compound	symmetry	case	theory	remark	result
amorphous InGaZnO4 bearing 6.9 OH groups per square nanometer	-	surface O atom (bonded to 2 H and In; donating an H bond to Cl, donating an H bond to O; 0.2 Å above the adsorbate-free surface's top heavy atom) beside intact adsorbed BCl3, areal coverage of 0.86 per square nanometer	r²SCAN on r²SCAN+rVV10 geometries	one small patch, and a learned potential made the glass; the surface is metastable, as it has a lower form; a bond of the surface opens	O Bader charge (ground state) -1.35 e; Bader charge on O in the core-hole state, including the charge of the hole -0.86 e
hexagonal lanthanum sesquioxide	-	zirconium-for-lanthanum substitution, total spin moment of 0 μB in the +1 charge state and 1 μB in the 0 charge state, with a metastable structure in the +1 charge state	DD-r²SCAN	-	configuration coordinate displacement ΔQ for the +1/0 transition 2.85 amu^½ Å; largest single-atom relaxation between charge states +1 and 0 0.15 angstrom
Al(iPr-amd)(C2H5) adsorbed on Al-terminated θ-CuAl2(001)	-	iPr-amd: N,N'-diisopropylacetamidinate	rev-vdW-DF2	-	max. C-N bond length (adsorbate) 1.56 angstrom
amorphous oxide with a metal composition of In:Ga:Zn = 1:2:1	-	O atom (bonded to 2 In and 1 Ga; 2.63 Å from the defect) at an O vacancy (charge +2; the missing O was bonded to 2 In and 1 Ga; nearest metals Ga at 2.0 Å, In at 2.0 Å, In at 2.9 Å, In at 3.4 Å and Ga at 3.5 Å)	r2SCAN	not checked against measurements; a learned potential made the glass; includes a lasting rearrangement of the glass; without the cell's charged background, about 0.2 eV higher per unit of positive charge; with the core hole its sign may differ	initial-state ΔBE(O 1s) vs. the O mean in the defect-free film 0.10 eV; O 1s BE shift (initial state only, same atom, defective minus pristine) -0.03 eV
bare TiN(100)	-	reaction Mo(NtBu)2(NMe2)2 → Mo(NtBu)2(NMe2)* + NMe2* (Mo(NtBu)2(NMe2)2 = bis(tert-butylimido)bis(dimethylamido)molybdenum) at a full inhibitor layer of trimethoxy(propyl)silane (bound by Si(nPr)(OMe)3 → SiC5H13O2* + CH3O*; 1.7 per nm²), 1.78 nm² cell	optB88-vdW//r²SCAN+rVV10	not checked against measurements; its electronic state is in doubt	transition-state energy relative to the separated reactants 1.26 eV; activation barrier from the adsorbed state 2.22 eV; increase in TS energy caused by the inhibitor, relative to the uninhibited surface, each at its best site 3.89 eV
hydroxylated α-Al2O3(0001) slab carrying 15.3 bridging OH groups per square nanometer of surface	-	Al atom (in AlCl; bonded to Cl, and to 3 O of the surface) of the adsorbed product of the step O-H* + O-AlMeCl* → (O)2AlCl* + CH4 (earlier: AlMe2Cl monomer binds at O-H and loses Me as CH4), areal coverage of 0.73 per square nanometer	PBEsol ΔSCF on r²SCAN+rVV10 geometries	its lab check passed, but had no case like this; its calibration, in a metal, may not carry over; the product may have lower forms	EB(Al 2p3/2) (adsorbate-free surface E_vac = 0, calibrated to one experimental line) 77.86 eV
gaseous SiMe3(OH)	-	name: hydroxytrimethylsilane	CCSD(T)//ωB97X-D3(BJ)	not checked against measurements	IP_vert 10.43 eV; AIE 9.46 eV
SiO2-capped Si0.75Ge0.25(110) pseudomorphically strained to silicon	-	mean line of the regular Ge atoms inside the Si0.75Ge0.25 in a stack	HSE06 ΔSCF	one small model of the interface	Ge 2p binding energy relative to gas-phase GeH4 (solid referenced to the Si0.75Ge0.25 valence band maximum, gas to the vacuum level) -7.93 eV
zinc-blende aluminium antimonide	-	carbon interstitial	r²SCAN+rVV10	the spin is unsure; a lower state may be missing	m_loc(C), q = -1, PAW-sphere projection 0.05 Bohr magnetons
amorphous Al2O3 on amorphous In3GaZn2O8	-	added N atom (bonded to 3 Al at 1.87 to 1.96 Å; 5.3 Å into the amorphous Al2O3 from the interface) at an O vacancy with added N (charge 0; spin moment 1 μB; 5.3 Å into the amorphous Al2O3 from the interface) in a stack	HSE06	one small model of the interface	net charge on N from ground-state IAO population analysis -0.77 e
Si-substituted Hf0.5Zr0.5O2 with the tetragonal P42/nmc structure and an Si cation fraction of 6.25%	-	Hf15Zr15Si2O64 SQS supercell, one configuration, matched to the polar phase's (111) plane at -1% biaxial strain, own lowest-energy orientation	PBEsol	the same calculation in r2SCAN+rVV10 missed its lab check; the tetragonal cell is distorted, and is tetragonal only on average	direction-averaged clamped-strain static permittivity 45.6; clamped static out-of-plane κ for a fourfold axis about 55° to the film normal 55.4; lowest principal low-frequency permittivity at constant strain, electronic plus ionic 21.6; middle eigenvalue of the static dielectric tensor at fixed strain 37.8; highest principal static k value at fixed strain 77.4
amorphous Si40O70 (SiOₓ, x = 1.75)	-	reaction Si-O + HF → Si-F + H-O of one molecule with one Si-O bond, one site chosen for a low TS energy: bond length 1.65 Å, Si under attack bound to 3 O and 1 Si, departing O bound to 2 Si, ∠Si–O–Si = 135°	r²SCAN+rVV10	this method missed its lab check on reaction energies; the glass is a bond-switching model	energy of reaction from the separated gas molecule and glass, negative when energetically favored -0.87 eV
diamond-cubic germanium	#227	zinc at a substitutional site, defect charge of -2	PBEsol	the host's gap nearly or wholly closes in this functional; sensitive to a small gap between the defect's levels	Zn–Ge bond-stretching force constant (4 nearest Ge neighbours) 6.3 eV/Å²
aqueous cleavage of the Si-O bond of SiH(OSiH3)2-OSiH3 (a cluster model of hydrogen silsesquioxane) by acid hydrolysis with H3O⁺	-	3 extra explicit H2O, [etchant] = 1 M, associative alternative to the lowest pathway found	ωB97M-V/C-PCM//B3LYP-D4	this method missed its lab check; probably too high, as the hydronium must stay beside the bond	Δ‡G at 25 °C (greatest increase from the reactants or any preceding local minimum) 91.8 kJ/mol
amorphous SiO2 bearing 4.1 OH groups per square nanometer	-	C atom (in C4H10OSi; bonded to 3 H and C) of the adsorbed product of the step O-H* + O-Si(nPr)(OMe)2* → (O)2Si(nPr)(OMe)* + MeOH (earlier: Si(nPr)(OMe)3 binds at O-H and loses OMe as MeOH), areal coverage of 0.69 per square nanometer	HSE06 ΔSCF on r²SCAN+rVV10 geometries	not checked against measurements; one small patch, and a learned potential made the glass; the surface is metastable, as it has a lower form; the product may have lower forms	core-level C 1s binding-energy shift (relative to C bonded to 3 H and C in gaseous Si(nPr)(OMe)3) 0.24 eV
gaseous SeMe(vinyl)	-	name: methyl(vinyl)selenium	CCSD(T)//ωB97X-D3(BJ)	not checked against measurements; the ion is at best metastable	adiabatic electron affinity (anion is a weakly bound complex of fragments) -0.39 eV; VDE of the anion (dissociated into weakly bound fragments) 2.22 eV
thermal ALD of RuAl on Al-terminated RuAl(100) from Ru(dmbd)(CO)3, then Al(CH3)3	-	doses: 10 Pa for 2 s then 100 Pa for 10 s, with 5 s purges, dmbd: 2,3-dimethylbutadiene	a mean-field microkinetic model on rev-vdW-DF2 (worse than guessing on published processes)	this model missed its lab check; growth from the precursor alone may be false; the model has no sink for the precursor's carbon, so any that stays limits growth; unlimited, CVD-like growth from an endless supply of gas, off the film's composition, with solid C favoured; the co-reactant alone keeps depositing its own metal	net growth per cycle (GPC) of Al at 400 °C 3.7 atoms/nm²; net growth per cycle (GPC) of Ru at 400 °C 0.17 atoms/nm²
Ge-substituted ZrO2 with the tetragonal P42/nmc structure and an Ge cation fraction of 6.25%	-	Zr30Ge2O64 SQS supercell, one configuration, matched to the polar phase's (111) plane at -3% biaxial strain, own lowest-energy orientation	r2SCAN	not checked against measurements; the tetragonal cell is distorted, and is tetragonal only on average	min(apc, bpc, cpc) 5.070 angstrom; intermediate pseudo-cubic cell parameter 5.078 angstrom; long-axis lattice parameter of the pseudocubic cell 5.288 angstrom
clean copper (111) surface	-	ordered monolayer of the alcohol C12H26O (R-OH → RO* + ½ H2, R = dodecyl), Γ = 5.21 molecules nm⁻², 2/cell	BEEF-vdW on rev-vdW-DF2 geometries	this kind of calculation missed its lab check; such changes were mostly too negative	work function shift ΔΦ on coating -1.42 eV
elemental ruthenium (Ru)	#194	[-12-10] step on the (10-10) surface, (40-41) vicinal slab, no reconstruction, step height 1 layer, terrace width 16.9 Å, short first interlayer spacing on the terrace, second-lowest-energy step-edge termination (PBEsol), minimum coordination number 6 at Ru	r²SCAN+rVV10 on rescaled PBEsol geometries	this method missed its lab check; run without spin, though a magnetic state lies lower	energy to form one repeat length of step edge 739 meV; E_step per unit length 273.6 meV/Å
reactant-side complex (gas-phase insertion, GeH4 + SiH2 → GeH3SiH3)	-	singlet state	ωB97X-D3(BJ)	-	molar entropy at 298 K and 1 bar referenced to the isolated reactants -118.7 J/(mol K); total Hirshfeld charge of the reactant 1 fragment 0.16 e
a-Si3N4 slab terminated by NH2 (4.3 nm⁻²) and NH (4.3 nm⁻²)	-	MoCl5 adsorbed on a full inhibitor layer of methanesulfonic acid (bound by MeSO3H + NH2* → CH3SO3* + NH3; 3.4 per nm²), less one molecule per cell,, cell footprint 1.16 nm²	transition-state theory on HSE06-D3(BJ)//r²SCAN+rVV10	not checked against measurements; one patch of a glass that a learned potential made; the slab has a lower form; with estimated vibrations	Arrhenius activation energy Ea,des for desorption of the intact molecule, T = 400 °C 1.21 eV; log10 of the rate constant for non-dissociative desorption in s⁻¹ at 250 °C 7.4; log10 of the rate constant for non-dissociative desorption in s⁻¹ at 400 °C 10.0; log10 of the rate constant for non-dissociative desorption in s⁻¹ at 550 °C 11.7
D022 VNi3	-	r2SCAN-optimized geometry	r²SCAN + Boltzmann transport with a constant relaxation time	this method missed its lab check on Hall coefficients for a constant mean free path; a component's sign depends on the scattering that is assumed	ordinary low-field Hall coefficient RH for B ∥ a at 295 K (negative for electrons) 1.41 ×10⁻¹⁰ m³/C; ordinary weak-field Hall coefficient at 295 K with the field along the c axis (negative for electron-like carriers) 4.40 ×10⁻¹⁰ m³/C; orientation-averaged normal Hall coefficient at 295 K (low field, negative for n-type conduction) 2.40 ×10⁻¹⁰ m³/C
attack of aqueous HF2⁻ on the SiGe cluster model SiH(GeH3)(SiH3)-SiH3 with cleavage of the Si–Si bond	-	1 M etchant, 3 more waters treated explicitly, associative channel	PBE0-D3(BJ)/SMD//B3LYP-D4	this method missed its lab check	Δ‡G at 25 °C (greatest increase from the reactants or any preceding local minimum) 130.4 kJ/mol; log₁₀(k_TST/s⁻¹) per bond (25 °C, [etchant] = 1 M) -10.1